Hf2 S4 Sn1 Te2 (P3m1, No. 156) by HSE06+D3(BJ) (remark: doubtful: it includes the strain energy of another functional's geometry) -> heat of formation -1.15 eV/atom
FeSi-type ZrSb by DFT-r2SCAN -> D(E) averaged from about 0.2 eV below to about 0.2 eV above EF 0.394 states/eV per atom, Voigt–Reuss–Hill shear modulus 62.01 GPa, Young's modulus (Voigt–Reuss–Hill average) 156.7 GPa, C11 218.2 GPa, C12 56.24 GPa, C44 51.82 GPa
Al3 Co3 Ta1 W1 (Pmm2, No. 25) by DFT-r2SCAN -> D(E) averaged from about 0.2 eV below to about 0.2 eV above EF 0.471 states/eV per atom, near-EF spin polarization 8.26 %, largest local spin magnetic moment μ_spin 1.839 μ_B
H1 K1 O3 S1 (P-1, No. 2) by DFT-HSE06 -> computed energy gap 6.41 eV
Au2 Li1 Mn1 (Fm-3m, No. 225) by SevenNet-l3i5 (machine-learned potential) -> Voigt–Reuss–Hill shear modulus 12.95 GPa, Young's modulus (Voigt–Reuss–Hill average) 37.44 GPa, C11 119.5 GPa, C12 112.4 GPa, C44 28.45 GPa, Poisson's ratio νH in the Hill approximation 0.446
Cs4 Ir1 S4 (C2/m, No. 12) by DFT (LDA) (remark: not the ground state; doubtful: the run may have ended in a false, metastable or unconverged electronic or spin state) -> magnetic moment 0.00 Bohr magnetons per atom
Ba5Sr3Ca2Zn2 (I4mm), I4mm order with 47% unlike pairs by DFT-PBEsol -> heat of formation -0.04 eV/atom
Ca1 Nb3 O9 Pb2 (P-3m1, No. 164) by MACE-MPA-0 (machine-learned potential) -> frequency of the lowest Γ-point optical mode (negative values denote imaginary frequencies) -117.5 cm-1
Fe2 O7 P2 (C2/m, No. 12) by DFT-HSE06 -> unit-cell parameter a 6.517 Å, unit-cell parameter b 7.983 Å, unit cell dimension c 4.732 Å, ρ 3.924 g cm⁻³, mean distance to the closest neighbouring atom 1.614 Å, interaxial angle β in the conventional cell 100.9 °
Cd3 S1 Sn1 Te3 (P3m1, No. 156), -0.8% biaxial strain in the (11-20) plane by DFT-PBEsol -> volume per atom 32.7 A^3/atom
W4S3Se5 (Pm), +0.8% biaxial strain in the (001) plane by r2SCAN+D3(BJ) -> volume per atom 19.8 A^3/atom
ordered KAl0.5In0.5Sb (Cm, No. 8) by DFT-HSE06 -> unit-cell parameter a 11.39 Å, unit-cell parameter b 4.535 Å, unit cell dimension c 8.198 Å, ρ 3.689 g cm⁻³, mean distance to the closest neighbouring atom 2.980 Å, interaxial angle β in the conventional cell 99.71 °